Simulation summary

Formula & Symmetry & Case & measured & Theory & Remark & Result \\
\hline
InAl$_2$Ga$_2$N$_3$As$_2$ & No. 8 & - & - & OFR2 & - & electronic density of states near the Fermi level (within about 0.2 eV) 0.044 states/eV per atom \\
MgScPt4Si2 & Amm2 & - & - & MGGAC & - & electronic density of states near the Fermi level (within about 0.2 eV) 0.290 states/eV per atom \\
TiTaCo4Pt2 & Pmm2 & - & - & DFT (r2SCAN) & doubtful & electronic density of states near the Fermi level (within about 0.2 eV) 0.382 states/eV per atom; spin polarization near the Fermi level -85.65 %; largest atomic spin magnetic moment 1.408 μ_B; orbital part of the moment on the most strongly magnetic element 0.033 μ_B \\
MnB & I41/amd & at 10 GPa & - & DFT-PBEsol & - & electronic density of states near the Fermi level (within about 0.2 eV) 0.734 states/eV per atom; spin polarization near the Fermi level 25.05 %; largest atomic spin magnetic moment 1.395 μ_B \\
CrPt$_4$CoP & No. 123 & at the lattice parameters of CrPt$_4$PdP & - & DFT-PBEsol & - & electronic density of states near the Fermi level (within about 0.2 eV) 1.201 states/eV per atom; spin polarization near the Fermi level 36.58 %; largest atomic spin magnetic moment 2.546 μ_B \\
CoZn & Pmmn & on the lattice of PdZn & - & HISS & - & electronic density of states near the Fermi level (within about 0.2 eV) 0.274 states/eV per atom; spin polarization near the Fermi level -14.95 %; largest atomic spin magnetic moment 1.889 μ_B \\
MgZrPd$_2$ & No. 65 & - & - & DFT (LDA) & - & electronic density of states near the Fermi level (within about 0.2 eV) 0.662 states/eV per atom \\
Mn3Cu2Zn3 & Immm & - & - & DFT (r2SCAN) & - & electronic density of states near the Fermi level (within about 0.2 eV) 0.427 states/eV per atom; spin polarization near the Fermi level -40.87 %; largest atomic spin magnetic moment 3.835 μ_B \\
PuAs & No. 225 & - & ordered moment 0.58 μB (for Pu) & LDA (VWN) & - & electronic density of states near the Fermi level (within about 0.2 eV) 3.868 states/eV per atom; mean Fermi velocity ⟨v$_F$⟩ 0.695 10⁵ m/s; spin polarization near the Fermi level 97.55 %; largest atomic spin magnetic moment 4.729 μ_B \\
Os$_3$Pd$_4$ & No. 12 & - & - & DFT-PBEsol & - & electronic density of states near the Fermi level (within about 0.2 eV) 0.993 states/eV per atom; G$_{VRH}$ 139.2 GPa; VRH-averaged elastic modulus E 358.4 GPa; ν$_H$ 0.288; isotropic aggregate V$_P$ 5.300 km s⁻¹; transverse sound velocity v$_t$ of the polycrystalline aggregate 2.893 km s⁻¹ \\
MnRuCo$_3$Ni$_3$ & No. 38 & - & - & DFT (r2SCAN) & - & electronic density of states near the Fermi level (within about 0.2 eV) 0.878 states/eV per atom; spin polarization near the Fermi level -28.22 %; largest atomic spin magnetic moment 3.453 μ_B \\
Fe$_2$PdB$_2$ & No. 127 & - & - & hybrid DFT (HSE06) & - & electronic density of states near the Fermi level (within about 0.2 eV) 0.351 states/eV per atom; spin polarization near the Fermi level -53.84 %; largest atomic spin magnetic moment 2.874 μ_B \\
Eu$_2$PBr & No. 166 & uniaxial strain ε = +1% along [11-20] & - & DFT (r2SCAN) & doubtful: the average over energy may be far from the value at the Fermi level itself, and can even change the other way & electronic density of states near the Fermi level (within about 0.2 eV) 1.896 states/eV per atom \\
PtLi8 & I4/mmm & -2.4% biaxial strain in the (001) plane & - & SCAN+rVV10 & - & electronic density of states near the Fermi level (within about 0.2 eV) 0.384 states/eV per atom \\
Pb2ZnSTe2 & I4/mmm & at 4.5 GPa & - & DFT-PBEsol & - & electronic density of states near the Fermi level (within about 0.2 eV) 0.095 states/eV per atom \\
MgTiRh$_4$Zn$_2$ & No. 123 & shear strain of +2.4% between the [100] and [001] directions & - & MGGAC & - & electronic density of states near the Fermi level (within about 0.2 eV) 0.351 states/eV per atom \\